Relaxed structures from a DFT study of interstitial H in amorphous In2O3 (in cells of 150 atoms)

They can include metastable forms and reference structures, such as a clean host or a free molecule. Learned potentials proposed many of the starting structures, and made any amorphous part.

A periodic cell (HIn60O90, charge +1), relaxed in HSE06:
151
Lattice="12.5541 0 0 0 12.5541 0 0 0 12.5541" pbc="T T T"
In 8.384 0.087 0.033
O 3.676 0.472 0.111
O 1.425 10.736 0.066
O 7.834 10.379 0.377
O 2.439 8.078 0.519
In 9.716 9.255 0.573
In 3.324 9.959 0.835
In 0.512 9.115 1.008
O 2.274 3.115 1.177
O 11.415 2.181 1.299
O 8.397 2.865 1.272
O 12.158 7.295 1.27
O 5.34 2.492 1.355
In 8.239 6.337 1.432
O 5.911 7.464 1.352
In 1.862 6.181 1.565
In 11.435 12.509 1.582
In 5.208 0.316 1.708
In 6.698 9.331 1.728
O 11.328 10.112 1.722
O 3.967 5.501 1.805
O 9.334 12.416 1.843
O 1.027 0.654 1.995
O 10.049 5.353 1.951
O 4.943 10.654 2.009
O 0.226 4.911 2.103
O 8.603 8.295 2.182
In 0.649 2.884 2.433
In 10.044 3.304 2.486
In 3.797 3.425 2.502
O 1.904 10.101 2.564
In 6.918 2.969 2.725
O 7.032 5.181 2.798
O 6.704 0.777 3.199
In 11.607 6.28 3.186
In 5.373 6.629 3.165
O 3.873 0.596 3.303
O 1.857 7.072 3.415
In 2.026 12.134 3.48
O 7.141 10.198 3.585
In 8.291 12.003 3.641
O 11.666 12.084 3.58
O 11.651 2.809 3.934
In 11.396 10.034 3.868
O 2.185 3.659 4.002
O 5.189 3.176 4.062
O 10.837 8.006 4.12
O 4.476 8.532 4.103
O 8.534 3.253 4.182
In 5.1 10.489 4.248
In 2.225 8.958 4.349
In 8.6 8.633 4.389
O 7.058 7.236 4.527
In 8.116 5.405 4.681
O 9.522 10.512 4.779
In 5.258 1.112 4.868
O 10.162 5.462 4.875
O 4.553 5.873 4.913
In 11.724 0.93 5.012
In 2.256 5.738 5.027
O 3.064 10.945 4.961
O 1.305 0.762 5.14
O 0.116 5.825 5.18
O 0.391 9.732 5.167
O 8.756 0.52 5.369
O 5.831 11.799 5.627
In 11.492 4.066 5.76
In 2.115 2.67 5.888
In 5.197 4.137 6.009
In 4.922 7.63 6.041
O 2.642 7.696 5.992
In 8.389 2.413 6.191
In 11.16 7.051 6.157
O 6.273 2.257 6.335
O 9.257 7.874 6.308
O 3.712 1.477 6.428
O 10.659 2.183 6.392
O 7.176 4.847 6.422
O 3.117 4.483 6.624
O 11.499 12.011 6.588
In 9.426 11.685 6.685
In 2.545 12.126 6.713
O 6.198 9.071 6.774
O 0.531 3.41 6.943
In 12.481 10.236 7.159
O 11.167 5.245 7.629
O 12.323 8.11 7.62
In 6.096 11.102 7.611
O 1.903 10.311 7.725
In 7.956 8.346 7.766
O 1.123 0.84 7.934
In 2.162 8.155 7.917
O 8.319 10.46 7.899
O 4.302 7.029 7.976
In 11.607 1.268 8.063
In 5.098 1.605 8.137
O 4.103 11.994 8.103
O 8.636 3.038 8.243
O 6.767 0.425 8.341
O 5.242 3.929 8.302
In 7.18 4.644 8.534
O 9.878 0.172 8.642
In 0.49 4.729 8.609
In 3.61 5.168 8.775
O 6.965 6.86 8.896
O 1.746 6.379 8.991
O 11.586 10.319 9.085
In 10.292 4.415 9.4
O 5.54 10.092 9.371
O 11.659 2.814 9.512
O 2.153 3.773 9.547
O 9.363 8.384 9.497
In 8.234 1.231 9.557
In 2.051 1.536 9.609
In 11.461 8.032 9.591
In 5.168 7.992 9.661
In 9.555 10.677 9.705
In 3.407 10.872 9.733
O 3.027 8.811 9.758
O 4.093 1.565 9.965
O 8.51 5.067 10.095
O 11.587 6.017 10.224
O 1.769 12.064 10.406
O 6.963 2.642 10.641
O 8.042 11.773 10.631
O 4.114 6.489 10.8
In 8.123 7.073 10.77
In 0.013 10.807 10.934
In 2.083 7.371 11.028
O 0.306 8.608 11.07
O 6.572 8.4 11.233
In 6.414 10.564 11.259
O 9.369 1.577 11.4
O 1.09 2.13 11.437
O 10.532 10.264 11.529
In 5.241 2.086 11.698
In 11.418 2.154 11.662
O 4.341 3.976 11.741
O 4.334 10.705 11.713
In 2.289 3.849 11.76
O 10.486 4.095 11.773
In 8.348 3.628 11.877
O 11.983 0.07 12.091
O 1.329 5.664 12.1
H 3.983 12.225 12.152
O 7.214 5.478 12.346
O 9.55 7.235 12.341
In 11.396 5.896 12.421
O 6.322 0.273 12.475
In 1.58 0.366 12.534
In 5.128 5.789 12.516

A periodic cell (HIn60O90, charge +1), relaxed in r2SCAN:
151
Lattice="12.5541 0 0 0 12.5541 0 0 0 12.5541" pbc="T T T"
In 5.129 5.759 0.003
In 11.371 5.902 0.024
In 8.37 0.178 0.087
O 3.683 0.518 0.078
O 1.438 10.797 0.115
O 7.827 10.45 0.451
O 2.45 8.084 0.554
In 9.677 9.273 0.592
In 3.312 9.978 0.849
In 0.487 9.137 0.971
O 2.255 3.117 1.126
O 8.357 2.822 1.215
O 11.379 2.146 1.274
O 5.318 2.546 1.289
In 8.195 6.348 1.439
O 12.149 7.335 1.362
O 5.928 7.416 1.368
In 1.859 6.182 1.572
In 11.437 12.474 1.584
In 5.163 0.326 1.678
In 6.67 9.316 1.727
O 11.296 10.136 1.717
O 3.955 5.466 1.829
O 9.337 12.471 1.898
O 1.008 0.692 1.972
O 0.163 4.909 2.033
O 10.013 5.345 1.987
O 4.925 10.673 2.042
O 8.58 8.299 2.238
In 0.606 2.876 2.38
In 3.754 3.342 2.508
In 10.002 3.26 2.457
O 1.872 10.087 2.582
In 6.887 2.967 2.696
O 6.998 5.168 2.796
O 3.772 0.733 3.237
O 6.653 0.769 3.162
In 11.604 6.261 3.237
In 5.334 6.584 3.199
O 1.789 7.061 3.429
In 1.964 12.115 3.456
O 7.11 10.146 3.617
In 8.23 11.964 3.634
O 11.805 12.027 3.573
O 11.62 2.793 3.908
O 2.133 3.67 3.939
In 11.397 9.997 3.874
O 5.169 3.182 4.069
O 4.45 8.463 4.099
O 8.505 3.232 4.15
O 10.832 7.98 4.174
In 5.094 10.426 4.286
In 8.575 8.602 4.427
In 2.215 8.95 4.364
O 6.99 7.202 4.589
In 8.085 5.376 4.693
In 5.196 1.098 4.835
O 9.52 10.492 4.768
O 10.128 5.461 4.934
O 3.075 10.952 4.938
In 11.687 0.908 4.986
In 2.227 5.744 5.013
O 4.49 5.792 4.981
O 1.281 0.719 5.123
O 0.092 5.753 5.221
O 0.391 9.694 5.195
O 8.692 0.474 5.345
O 5.833 11.803 5.603
In 2.067 2.627 5.771
In 11.383 4.006 5.762
O 2.649 7.689 6.01
In 5.184 4.11 6.066
In 4.92 7.575 6.084
In 8.325 2.367 6.166
In 11.177 7.047 6.222
O 10.54 2.128 6.343
O 6.21 2.216 6.328
O 9.24 7.833 6.337
O 3.672 1.501 6.406
O 7.178 4.8 6.447
O 11.493 11.996 6.56
O 2.738 4.526 6.712
In 9.417 11.669 6.678
In 2.522 12.116 6.701
O 6.179 9.06 6.773
O 0.377 3.084 6.861
In 12.501 10.238 7.178
In 6.11 11.096 7.594
O 11.393 5.246 7.674
O 12.347 8.112 7.678
O 1.938 10.29 7.745
In 7.936 8.317 7.8
O 8.289 10.444 7.891
O 1.104 0.713 7.954
In 11.6 1.284 8.019
O 4.318 7.003 8.04
In 2.199 8.133 7.957
In 5.081 1.561 8.125
In 0.916 4.715 8.088
O 4.114 12.004 8.063
O 8.565 2.927 8.185
O 6.767 0.398 8.348
O 5.205 3.939 8.261
O 9.876 0.129 8.628
In 7.242 4.54 8.585
O 6.953 6.808 8.952
In 3.768 5.193 9.14
O 1.8 6.372 9.069
O 11.594 10.341 9.092
O 5.552 10.133 9.387
In 8.25 1.241 9.528
O 11.59 2.704 9.55
O 2.185 3.736 9.5
O 9.33 8.41 9.5
In 2.034 1.528 9.576
In 10.628 4.576 9.559
In 5.206 8.045 9.697
In 11.453 8.147 9.678
In 9.533 10.696 9.706
In 3.421 10.895 9.724
O 3.055 8.828 9.799
O 4.09 1.52 9.958
O 8.675 5.051 10.046
O 1.791 12.075 10.424
O 6.934 2.744 10.548
O 11.52 6.249 10.465
O 8.067 11.815 10.672
In 8.152 7.047 10.776
O 4.151 6.558 10.863
In 0.03 10.859 10.932
In 2.066 7.409 11.06
O 0.356 8.705 11.157
O 6.623 8.451 11.27
In 6.429 10.624 11.287
O 9.326 1.619 11.391
O 1.067 2.122 11.41
O 10.543 10.174 11.499
In 5.237 2.126 11.65
In 11.402 2.114 11.631
O 4.298 4.038 11.55
In 2.216 3.855 11.722
O 4.339 10.731 11.731
In 8.389 3.648 11.813
O 10.557 4.098 11.817
O 11.954 0.05 12.077
O 1.346 5.694 12.116
H 3.981 12.255 12.121
O 7.214 5.462 12.299
O 6.307 0.31 12.445
O 9.489 7.244 12.42
In 1.59 0.402 12.531

A periodic cell (HIn60O90, charge +1), relaxed in HSE06:
151
Lattice="12.5541 0 0 0 12.5541 0 0 0 12.5541" pbc="T T T"
In 8.355 0.128 0.041
In 1.581 0.4 0.001
In 11.304 5.936 0.023
O 3.674 0.49 0.103
O 1.433 10.795 0.118
O 7.792 10.4 0.415
O 2.446 8.099 0.538
In 9.669 9.291 0.59
In 3.309 9.983 0.842
In 0.489 9.139 0.966
O 8.377 2.886 1.23
O 2.258 3.108 1.153
O 11.389 2.164 1.283
O 5.321 2.525 1.327
O 12.182 7.319 1.341
In 8.176 6.364 1.436
O 5.956 7.418 1.381
In 1.85 6.203 1.569
In 11.415 12.498 1.589
In 5.185 0.325 1.689
O 11.306 10.118 1.723
O 3.97 5.497 1.827
In 6.674 9.32 1.754
O 9.308 12.419 1.841
O 0.998 0.665 2.007
O 10.022 5.378 1.974
O 4.925 10.656 2.033
O 0.192 4.918 2.087
O 8.589 8.312 2.236
In 0.618 2.884 2.397
In 10.021 3.297 2.454
In 3.777 3.401 2.495
O 1.888 10.095 2.583
In 6.903 2.96 2.698
O 7.008 5.168 2.799
O 6.672 0.768 3.175
In 11.614 6.274 3.236
In 5.352 6.591 3.207
O 3.825 0.648 3.266
O 1.823 7.065 3.434
In 2.017 12.111 3.461
O 7.109 10.175 3.617
In 8.261 11.975 3.627
O 11.62 12.072 3.582
O 11.633 2.801 3.91
In 11.381 10.017 3.873
O 2.172 3.671 3.961
O 5.173 3.175 4.066
O 8.522 3.231 4.14
O 4.47 8.471 4.11
O 10.85 7.985 4.17
In 5.081 10.443 4.267
In 8.582 8.607 4.423
In 2.2 8.96 4.366
O 7.027 7.197 4.564
In 8.114 5.379 4.67
In 5.217 1.09 4.843
O 9.507 10.483 4.777
O 10.147 5.453 4.922
In 11.724 0.923 5.003
In 2.229 5.753 5.021
O 4.513 5.801 5.001
O 3.064 10.933 4.957
O 1.295 0.708 5.117
O 0.097 5.769 5.231
O 0.378 9.735 5.178
O 8.635 0.46 5.371
O 5.774 11.785 5.629
In 2.086 2.632 5.778
In 11.398 4.008 5.754
In 5.247 4.111 6.034
O 2.641 7.708 6.007
In 4.904 7.605 6.078
In 8.327 2.37 6.154
In 11.175 7.045 6.21
O 10.549 2.127 6.338
O 6.207 2.207 6.33
O 9.246 7.824 6.328
O 3.668 1.493 6.414
O 7.237 4.758 6.413
O 11.484 12.002 6.571
O 2.703 4.559 6.735
In 9.414 11.678 6.677
In 2.52 12.111 6.717
O 0.386 3.083 6.836
O 6.189 9.044 6.793
In 12.483 10.245 7.174
In 6.098 11.086 7.603
O 11.401 5.227 7.687
O 12.312 8.129 7.662
O 1.909 10.287 7.735
In 7.956 8.323 7.79
In 2.183 8.146 7.949
O 8.302 10.445 7.886
O 1.093 0.73 7.975
In 11.585 1.288 8.029
O 4.308 7.02 8.016
In 5.069 1.555 8.122
In 0.907 4.705 8.081
O 4.087 11.996 8.093
O 8.523 2.9 8.174
O 5.219 3.978 8.223
O 6.732 0.385 8.373
O 9.864 0.134 8.63
In 7.259 4.552 8.553
O 6.98 6.797 8.913
In 3.731 5.207 9.039
O 1.775 6.389 9.042
O 11.593 10.345 9.103
O 5.533 10.105 9.375
In 8.231 1.235 9.524
O 2.184 3.754 9.506
O 9.337 8.412 9.502
In 2.037 1.522 9.596
O 11.566 2.699 9.563
In 10.64 4.584 9.579
In 5.202 8.014 9.666
In 11.457 8.153 9.666
In 9.536 10.698 9.7
In 3.413 10.877 9.742
O 3.047 8.814 9.789
O 4.088 1.568 9.953
O 8.677 5.035 10.032
O 1.791 12.067 10.435
O 11.493 6.268 10.481
O 6.942 2.718 10.579
O 8.037 11.779 10.656
O 4.153 6.508 10.817
In 8.153 7.034 10.755
In 0.023 10.864 10.942
In 2.066 7.397 11.049
O 0.353 8.71 11.139
O 6.605 8.402 11.221
In 6.42 10.558 11.262
O 9.323 1.595 11.396
O 1.082 2.122 11.422
O 10.529 10.219 11.513
In 11.394 2.117 11.642
In 5.246 2.114 11.665
In 2.243 3.848 11.736
O 4.31 4.003 11.654
O 4.347 10.716 11.728
In 8.386 3.639 11.815
O 10.55 4.103 11.821
O 11.966 0.063 12.099
O 1.402 5.688 12.121
H 3.975 12.242 12.142
O 7.219 5.469 12.295
O 9.465 7.266 12.416
O 6.305 0.324 12.462
In 5.135 5.761 12.536

A periodic cell (HIn60O90, charge +1), relaxed in r2SCAN:
151
Lattice="12.5541 0 0 0 12.5541 0 0 0 12.5541" pbc="T T T"
In 8.26 0.454 0.031
In 1.531 0.341 0.072
O 1.269 10.726 0.073
O 7.737 10.282 0.347
O 2.45 8.146 0.55
In 9.667 9.321 0.601
In 3.302 10.177 0.844
O 2.277 2.959 1.121
In 0.515 9.154 1.126
O 3.215 12.332 1.103
O 11.317 2.183 1.234
O 5.286 2.503 1.232
O 8.336 2.719 1.15
O 6.006 7.442 1.287
O 12.101 7.373 1.327
In 8.21 6.386 1.429
In 1.905 6.242 1.539
In 11.305 12.484 1.56
In 5.147 0.284 1.723
O 9.196 12.313 1.669
O 3.969 5.438 1.796
O 11.286 10.182 1.786
O 10.026 5.345 1.944
In 6.712 9.364 1.858
O 0.214 4.943 1.977
O 0.749 0.632 2.126
O 5.016 10.633 2.155
In 0.574 2.889 2.34
O 8.63 8.321 2.267
In 9.981 3.285 2.443
In 3.746 3.231 2.566
O 1.868 10.109 2.584
In 6.876 2.96 2.658
O 7.021 5.162 2.738
O 6.71 0.761 3.141
In 5.341 6.58 3.139
In 11.629 6.282 3.205
In 2.239 12.199 3.27
O 3.857 1.016 3.376
O 1.758 7.108 3.403
In 8.442 12.017 3.622
O 10.921 12.205 3.617
O 7.246 10.213 3.701
O 11.626 2.839 3.87
O 2.118 3.675 3.918
In 11.354 10.089 3.924
O 8.498 3.228 4.12
O 5.252 3.253 4.066
O 4.483 8.453 4.08
O 10.888 8.001 4.197
In 2.243 9.006 4.351
In 5.216 10.38 4.383
O 6.989 7.212 4.495
In 8.61 8.579 4.463
In 8.064 5.382 4.688
In 11.793 0.93 4.909
In 5.341 1.132 4.887
O 10.12 5.443 4.885
O 4.456 5.801 4.91
O 3.163 10.985 4.863
O 1.333 0.665 5.018
In 2.224 5.746 4.964
O 9.546 10.393 4.981
O 0.428 9.882 5.133
O 0.097 5.742 5.183
O 8.466 0.413 5.451
In 2.108 2.566 5.718
In 11.396 4.001 5.721
O 5.765 11.825 5.7
O 2.641 7.699 5.979
In 8.357 2.359 6.134
In 5.116 4.145 6.079
In 4.926 7.542 6.052
In 11.168 7.027 6.192
O 10.547 2.11 6.271
O 9.18 7.679 6.347
O 6.234 2.299 6.38
O 7.059 4.961 6.434
O 3.703 1.474 6.453
O 11.535 12.07 6.535
O 2.783 4.472 6.645
O 6.164 9.076 6.712
In 9.459 11.704 6.7
In 2.606 12.073 6.666
O 0.401 3.042 6.797
In 12.507 10.298 7.151
O 11.444 5.224 7.634
O 12.339 8.147 7.598
In 6.144 11.116 7.639
O 1.94 10.28 7.692
In 7.929 8.374 7.779
O 1.161 0.685 7.931
In 2.144 8.118 7.92
O 8.305 10.483 7.913
In 11.654 1.297 7.955
In 0.963 4.654 8.049
O 4.356 6.904 7.989
O 8.59 3 8.123
O 4.133 11.944 8.142
In 5.058 1.588 8.174
O 5.199 3.914 8.307
O 6.732 0.434 8.418
In 7.232 4.592 8.519
O 9.9 0.179 8.614
O 1.822 6.332 9.03
O 6.981 6.851 8.96
O 11.555 10.388 9.046
In 3.767 5.169 9.191
O 5.796 10.03 9.403
In 8.283 1.305 9.458
O 11.662 2.71 9.508
O 2.186 3.686 9.504
In 10.66 4.563 9.507
O 9.317 8.441 9.479
In 2.026 1.476 9.601
In 5.192 8.02 9.607
In 11.451 8.171 9.598
O 3.122 8.804 9.685
In 9.524 10.744 9.732
In 3.421 10.882 9.794
O 8.694 5.032 9.984
O 4.08 1.451 10.055
O 11.43 6.285 10.422
O 6.963 2.766 10.541
O 1.808 12.066 10.487
In 8.275 6.999 10.709
O 8.091 11.909 10.71
O 4.188 6.573 10.871
O 0.43 8.692 10.917
In 0.008 10.827 10.919
In 2.119 7.461 11.058
O 9.348 1.726 11.294
O 6.609 8.287 11.302
In 6.412 10.752 11.308
O 1.087 2.066 11.448
O 4.264 4.032 11.493
O 10.562 10.108 11.476
In 11.425 2.119 11.597
In 5.288 2.177 11.613
In 2.185 3.826 11.75
O 4.383 10.464 11.658
In 8.435 3.701 11.777
O 10.598 4.122 11.774
O 11.906 0.062 12.061
O 1.386 5.706 12.085
H 6.291 8.019 12.187
O 7.229 5.444 12.282
O 6.162 0.293 12.392
O 9.472 7.262 12.418
In 5.133 5.667 12.543
In 11.384 5.936 12.533

A periodic cell (HIn60O90, charge +1), relaxed in r2SCAN:
151
Lattice="12.5541 0 0 0 12.5541 0 0 0 12.5541" pbc="T T T"
O 1.294 10.672 0.016
In 1.515 0.314 0.078
O 7.795 10.3 0.294
O 2.462 8.121 0.527
In 9.755 9.242 0.614
In 3.334 10.181 0.805
In 0.555 9.125 1.146
O 3.242 12.334 1.058
O 8.389 2.794 1.247
O 2.288 2.976 1.187
O 11.362 2.218 1.283
O 5.324 2.438 1.288
O 12.022 7.393 1.256
O 6.019 7.481 1.287
In 8.244 6.355 1.433
In 1.946 6.215 1.549
In 11.323 12.515 1.595
In 5.184 0.262 1.748
O 9.224 12.336 1.719
O 3.983 5.433 1.783
In 6.762 9.389 1.827
O 11.336 10.189 1.793
O 10.071 5.361 1.926
O 0.252 4.956 2.014
O 5.045 10.624 2.121
O 0.78 0.625 2.153
O 8.657 8.311 2.232
In 0.608 2.904 2.41
In 10.019 3.329 2.501
In 3.767 3.199 2.611
O 1.907 10.125 2.559
In 6.912 2.953 2.696
O 7.045 5.171 2.767
In 5.361 6.598 3.098
O 6.744 0.752 3.187
In 11.647 6.322 3.177
In 2.264 12.212 3.297
O 3.901 0.983 3.393
O 1.742 7.114 3.391
O 10.967 12.225 3.649
O 7.277 10.23 3.674
In 8.464 12.044 3.663
O 11.658 2.855 3.922
In 11.372 10.108 3.928
O 2.151 3.656 4.029
O 4.481 8.482 4.044
O 5.285 3.234 4.077
O 8.523 3.258 4.185
O 10.872 8.034 4.184
In 2.265 9.006 4.319
In 5.258 10.376 4.399
O 6.998 7.24 4.474
In 8.608 8.612 4.465
In 8.083 5.418 4.704
O 10.146 5.46 4.834
O 4.477 5.834 4.843
In 11.837 0.944 4.943
In 5.386 1.139 4.92
O 3.186 10.987 4.873
In 2.235 5.731 4.999
O 9.56 10.426 4.984
O 1.378 0.728 5.07
O 0.455 9.906 5.13
O 0.109 5.802 5.178
O 8.554 0.473 5.479
In 11.48 4.061 5.746
O 5.818 11.831 5.705
In 2.12 2.619 5.931
O 2.64 7.705 5.948
In 5.159 4.155 6.027
In 4.945 7.558 5.993
In 8.433 2.408 6.185
In 11.113 7.031 6.163
O 10.643 2.158 6.333
O 6.311 2.332 6.4
O 9.137 7.707 6.351
O 3.761 1.451 6.494
O 7.06 5.017 6.459
O 6.178 9.119 6.595
O 11.579 12.088 6.579
O 3.084 4.459 6.651
In 9.498 11.728 6.717
In 2.645 12.081 6.666
O 0.484 3.33 6.973
In 12.491 10.274 7.148
O 11.157 5.247 7.601
O 12.333 8.122 7.559
In 6.156 11.102 7.649
O 1.918 10.314 7.726
In 7.869 8.398 7.792
O 1.228 0.834 7.884
O 4.321 6.964 7.927
In 2.133 8.128 7.875
O 8.355 10.479 7.887
In 11.691 1.306 8.001
In 5.099 1.622 8.2
O 8.672 3.091 8.22
O 4.163 11.853 8.166
O 6.759 0.442 8.39
O 5.211 3.885 8.36
In 7.148 4.646 8.54
O 9.935 0.21 8.643
In 0.474 4.713 8.627
In 3.588 5.143 8.812
O 1.749 6.361 8.985
O 6.934 6.872 8.959
O 11.546 10.32 9.05
O 6.036 9.831 9.327
In 10.287 4.387 9.37
In 8.283 1.268 9.508
O 11.702 2.811 9.507
In 11.453 8.005 9.534
O 9.339 8.372 9.491
In 2.026 1.525 9.636
O 2.131 3.734 9.576
In 5.123 7.958 9.637
O 3.076 8.785 9.675
In 9.53 10.669 9.709
In 3.262 10.876 9.761
O 4.074 1.425 10.053
O 8.508 5.044 10.088
O 11.586 5.988 10.194
O 1.698 12.087 10.445
O 6.968 2.675 10.585
O 8.052 11.833 10.615
In 8.186 7.022 10.742
O 4.109 6.459 10.807
O 0.334 8.586 10.925
In 12.502 10.775 10.941
In 2.096 7.411 11.041
In 6.389 10.654 11.25
O 9.349 1.633 11.365
O 6.513 8.239 11.377
O 1.083 2.081 11.491
O 10.51 10.21 11.526
O 4.351 10.441 11.548
O 4.291 3.909 11.639
In 5.294 2.08 11.658
In 11.414 2.144 11.655
In 2.237 3.822 11.8
O 10.5 4.1 11.752
In 8.37 3.635 11.87
O 11.918 0.071 12.1
O 1.323 5.676 12.097
O 7.199 5.433 12.341
O 9.523 7.217 12.348
H 6.232 7.96 12.282
O 6.186 0.205 12.4
In 11.434 5.876 12.442
In 8.304 0.165 12.535
In 5.108 5.623 12.498

A periodic cell (HIn60O90, charge +1), relaxed in HSE06:
151
Lattice="12.5541 0 0 0 12.5541 0 0 0 12.5541" pbc="T T T"
In 8.256 0.485 0.045
In 11.331 5.945 0.032
In 1.508 0.299 0.081
O 1.245 10.672 0.077
O 7.757 10.226 0.329
O 2.427 8.163 0.547
In 9.689 9.292 0.6
In 3.305 10.173 0.836
O 3.205 12.311 1.096
O 11.323 2.19 1.247
O 8.333 2.72 1.161
O 2.261 3.017 1.151
In 0.53 9.175 1.248
O 5.27 2.469 1.25
O 6.027 7.439 1.327
O 12.094 7.401 1.327
In 8.18 6.388 1.442
In 1.924 6.248 1.549
In 11.298 12.499 1.578
In 5.129 0.268 1.731
O 9.185 12.329 1.681
O 3.989 5.453 1.808
O 11.276 10.188 1.81
In 6.73 9.36 1.855
O 0.213 4.979 1.996
O 10.012 5.35 1.97
O 0.757 0.63 2.121
O 5.015 10.609 2.149
In 0.568 2.913 2.349
O 8.649 8.322 2.262
In 9.975 3.285 2.444
In 3.744 3.235 2.571
O 1.891 10.111 2.622
In 6.865 2.945 2.663
O 7.013 5.141 2.738
O 6.684 0.749 3.15
In 11.618 6.29 3.217
In 5.357 6.584 3.172
In 2.219 12.203 3.299
O 3.848 0.988 3.385
O 1.815 7.114 3.422
In 8.413 12.019 3.625
O 10.949 12.222 3.623
O 7.233 10.212 3.691
O 11.626 2.855 3.872
O 2.125 3.669 3.931
In 11.331 10.113 3.945
O 5.236 3.239 4.068
O 8.502 3.223 4.102
O 4.479 8.455 4.142
O 10.896 8.009 4.199
In 2.235 9.011 4.407
In 5.205 10.378 4.377
O 7.049 7.195 4.454
In 8.62 8.585 4.454
In 8.09 5.373 4.651
In 11.777 0.956 4.925
In 5.319 1.103 4.894
O 10.134 5.445 4.91
O 4.476 5.818 4.943
O 3.147 10.987 4.892
O 1.312 0.673 5.031
In 2.233 5.747 4.983
O 9.52 10.418 4.962
O 0.401 9.88 5.144
O 0.104 5.764 5.191
O 8.486 0.447 5.431
In 2.12 2.554 5.718
In 11.42 4.016 5.735
O 5.763 11.799 5.708
In 8.334 2.385 6.127
In 5.147 4.146 6.074
In 4.851 7.565 6.112
O 2.616 7.711 6.06
In 11.16 7.033 6.193
O 10.551 2.147 6.284
O 9.194 7.721 6.346
O 6.205 2.266 6.365
O 7.134 4.853 6.387
O 3.679 1.432 6.487
O 11.501 12.092 6.534
O 2.805 4.451 6.628
In 9.432 11.736 6.699
In 2.593 12.063 6.706
O 0.423 3.054 6.789
O 6.153 9.047 6.751
In 12.452 10.329 7.152
O 12.277 8.177 7.598
O 11.483 5.224 7.672
O 1.866 10.298 7.706
In 6.131 11.094 7.661
In 7.939 8.391 7.778
O 8.321 10.494 7.905
O 1.13 0.694 7.975
In 11.629 1.317 7.974
In 1.002 4.643 8.039
O 4.482 6.791 8.006
In 1.999 8.163 7.978
O 8.522 2.958 8.121
In 5.071 1.593 8.172
O 4.123 11.87 8.166
O 5.241 3.902 8.304
O 6.704 0.408 8.458
In 7.268 4.617 8.485
O 9.879 0.204 8.607
O 7.054 6.823 8.942
O 1.856 6.318 8.998
O 11.518 10.444 9.042
In 3.789 5.148 9.181
O 5.901 9.974 9.421
In 8.268 1.297 9.472
O 11.648 2.717 9.535
O 2.2 3.684 9.515
O 9.305 8.448 9.483
In 2.032 1.462 9.626
In 10.72 4.603 9.565
In 5.237 7.977 9.589
In 11.42 8.206 9.619
O 3.211 8.771 9.621
In 9.526 10.745 9.738
In 3.411 10.842 9.817
O 4.084 1.461 10.038
O 8.724 5.002 9.987
O 11.419 6.339 10.49
O 1.823 12.045 10.513
O 6.979 2.704 10.612
O 0.61 8.745 10.578
In 8.296 6.977 10.703
O 8.126 11.894 10.746
O 4.209 6.54 10.873
In 0.031 10.799 10.902
In 2.171 7.455 11.053
O 9.364 1.721 11.309
O 6.616 8.212 11.306
In 6.436 10.732 11.312
O 10.629 9.969 11.445
O 1.106 2.05 11.472
O 4.271 3.994 11.532
In 5.283 2.144 11.623
In 11.431 2.109 11.611
O 4.401 10.45 11.654
In 8.443 3.692 11.782
In 2.198 3.821 11.758
O 10.613 4.126 11.801
O 11.899 0.04 12.077
O 1.462 5.715 12.097
H 6.306 7.955 12.192
O 7.227 5.417 12.301
O 6.171 0.269 12.418
O 9.448 7.235 12.435
In 5.138 5.634 12.551
